Computed values

formula & symmetry & theory & rigidity modulus [GPa] & tensile modulus [GPa] \\
\hline
calcium pyrovanadate & P-1 & r²SCAN & 42 & 106 \\
Cd2AuAg & Fm-3m & r²SCAN & 18 & 50 \\
Fe3TbB2 & P6/mmm & r²SCAN & 98 & 243 \\
NaCl-type protactinium monocarbide & - & PBEsol & 82 & 215 \\
Y2PdSb2 & R3m & r²SCAN & 40 & 101 \\
ScCe6O12 & R-3 & r²SCAN & 66 & 172 \\
Ir7Sc4Si6 & Im-3m & r²SCAN & 123 & 306 \\
low-temperature trivanadium pentoxide & - & r2SCAN+U & 94 & 245 \\